Simulation summary

[r2SCAN] Ca3Pd7Sb4 [C2/m]: ħω_p = 3.00 eV, RMS Fermi velocity = 4.24 ×10⁵ m/s, product of resistivity and mean free path = 26.5 ×10⁻¹⁶ Ω m², ħω_p,min = 1.95 eV, max. plasma freq. = 3.92 eV, electrical resistivity times electron mean free path (ρ·λ) for transport along the best axis = 15.3 ×10⁻¹⁶ Ω m²
[r2SCAN] ZrIn2 [I4_1/amd]: ħω_p = 3.45 eV, RMS Fermi velocity = 5.81 ×10⁵ m/s, product of resistivity and mean free path = 25.3 ×10⁻¹⁶ Ω m², ħω_p,min = 3.17 eV, max. plasma freq. = 3.58 eV, electrical resistivity times electron mean free path (ρ·λ) for transport along the best axis = 22.6 ×10⁻¹⁶ Ω m²
[r2SCAN] Y3Ni2Ga9 [Immm]: ħω_p = 4.01 eV, RMS Fermi velocity = 6.04 ×10⁵ m/s, product of resistivity and mean free path = 19.5 ×10⁻¹⁶ Ω m², ħω_p,min = 2.73 eV, max. plasma freq. = 4.61 eV, electrical resistivity times electron mean free path (ρ·λ) for transport along the best axis = 15.8 ×10⁻¹⁶ Ω m²
[r2SCAN] Pd6AgSn [P4/mmm]: ħω_p = 5.09 eV, RMS Fermi velocity = 4.72 ×10⁵ m/s, product of resistivity and mean free path = 10.1 ×10⁻¹⁶ Ω m², ħω_p,min = 4.98 eV, max. plasma freq. = 5.32 eV, electrical resistivity times electron mean free path (ρ·λ) for transport along the best axis = 8.90 ×10⁻¹⁶ Ω m²
[r2SCAN] Cu2HgMnSe4 [I-42m]: ħω_p = 2.41 eV, RMS Fermi velocity = 3.72 ×10⁵ m/s, product of resistivity and mean free path = 34.7 ×10⁻¹⁶ Ω m², ħω_p,min = 2.38 eV, max. plasma freq. = 2.43 eV, electrical resistivity times electron mean free path (ρ·λ) for transport along the best axis = 33.3 ×10⁻¹⁶ Ω m²
[r2SCAN] YAsO [Imm2]: ħω_p = 3.65 eV, RMS Fermi velocity = 8.79 ×10⁵ m/s, product of resistivity and mean free path = 37.4 ×10⁻¹⁶ Ω m², ħω_p,min = 1.06 eV, max. plasma freq. = 5.47 eV, electrical resistivity times electron mean free path (ρ·λ) for transport along the best axis = 19.0 ×10⁻¹⁶ Ω m²
[r2SCAN] Y2Al2Ge [Cmcm]: ħω_p = 3.20 eV, RMS Fermi velocity = 4.14 ×10⁵ m/s, product of resistivity and mean free path = 21.4 ×10⁻¹⁶ Ω m², ħω_p,min = 2.03 eV, max. plasma freq. = 4.45 eV, electrical resistivity times electron mean free path (ρ·λ) for transport along the best axis = 11.6 ×10⁻¹⁶ Ω m²
[r2SCAN] YZrCu2Ga2 [P-6m2]: ħω_p = 3.31 eV, RMS Fermi velocity = 4.61 ×10⁵ m/s, product of resistivity and mean free path = 23.3 ×10⁻¹⁶ Ω m², ħω_p,min = 2.70 eV, max. plasma freq. = 3.57 eV, electrical resistivity times electron mean free path (ρ·λ) for transport along the best axis = 23.1 ×10⁻¹⁶ Ω m²
[r2SCAN] La2InSn9 [P4/mmm]: ħω_p = 4.36 eV, RMS Fermi velocity = 7.01 ×10⁵ m/s, product of resistivity and mean free path = 19.9 ×10⁻¹⁶ Ω m², ħω_p,min = 4.30 eV, max. plasma freq. = 4.39 eV, electrical resistivity times electron mean free path (ρ·λ) for transport along the best axis = 19.6 ×10⁻¹⁶ Ω m²
[r2SCAN+rVV10] KRhP [P4/nmm]: ħω_p = 3.09 eV, RMS Fermi velocity = 4.33 ×10⁵ m/s, product of resistivity and mean free path = 23.4 ×10⁻¹⁶ Ω m², ħω_p,min = 0.79 eV, max. plasma freq. = 3.74 eV, electrical resistivity times electron mean free path (ρ·λ) for transport along the best axis = 16.0 ×10⁻¹⁶ Ω m²
[r2SCAN] Cu6Au5Si [Immm]: ħω_p = 5.99 eV, RMS Fermi velocity = 8.51 ×10⁵ m/s, product of resistivity and mean free path = 12.3 ×10⁻¹⁶ Ω m², ħω_p,min = 5.13 eV, max. plasma freq. = 6.46 eV, electrical resistivity times electron mean free path (ρ·λ) for transport along the best axis = 10.4 ×10⁻¹⁶ Ω m²
[r2SCAN] Cu2AuIn [Pmmn]: ħω_p = 8.13 eV, RMS Fermi velocity = 11.6 ×10⁵ m/s, product of resistivity and mean free path = 9.02 ×10⁻¹⁶ Ω m², ħω_p,min = 7.70 eV, max. plasma freq. = 8.62 eV, electrical resistivity times electron mean free path (ρ·λ) for transport along the best axis = 8.16 ×10⁻¹⁶ Ω m²